Computed values

Calculations on the Sr-Ga-Bi compound Sr$_{2}$GaBi$_{5}$ (#107) with r2SCAN+rVV10 yield a mean Bader basin volume (Sr) of 20.1 Å³, a mean Bader basin volume (Ga) of 27.9 Å³ and a mean Bader basin volume (Bi) of 35.9 Å³.
Calculations on calcium copper fluoride (CaCuF$_{4}$) (#88) with r2SCAN+U yield a mean Bader basin volume (Ca) of 11.1 Å³, a mean Bader basin volume (Cu) of 11.1 Å³ and a mean Bader basin volume (F) of 13.6 Å³.
With r2SCAN, we obtain for Y$_{2}$O$_{2}$S (#194) a mean Bader basin volume (Y) of 13.0 Å³, a mean Bader basin volume (O) of 14.6 Å³ and a mean Bader basin volume (S) of 27.4 Å³.
Calculations on the Sr-Ni-Zn compound SrNiZn$_{2}$ (#63) with r2SCAN yield a mean Bader basin volume (Sr) of 20.6 Å³, a mean Bader basin volume (Ni) of 18.0 Å³ and a mean Bader basin volume (Zn) of 20.7 Å³.
Calculations on francium rubidium antimonide (FrRbSb$_{3}$) (#69) with r2SCAN+rVV10 yield a mean Bader basin volume (Fr) of 48.4 Å³, a mean Bader basin volume (Rb) of 30.9 Å³ and a mean Bader basin volume (Sb) of 49.1 Å³.
Calculations on AgBrCl$_{6}$ (#2) with r2SCAN+rVV10 yield a mean Bader basin volume (Ag) of 18.8 Å³, a mean Bader basin volume (Br) of 21.3 Å³ and a mean Bader basin volume (Cl) of 27.0 Å³.
With r2SCAN, we obtain for titanium tungsten boride (TiW$_{4}$B$_{6}$) (#65) a mean Bader basin volume (Ti) of 8.1 Å³, a mean Bader basin volume (W) of 12.9 Å³ and a mean Bader basin volume (B) of 8.1 Å³.
With r2SCAN+rVV10, we obtain for rubidium thallium aluminum antimonide (Rb$_{2}$TlAlSb$_{2}$) (#72) a mean Bader basin volume (Rb) of 31.9 Å³, a mean Bader basin volume (Tl) of 31.9 Å³, a mean Bader basin volume (Al) of 11.9 Å³ and a mean Bader basin volume (Sb) of 53.6 Å³.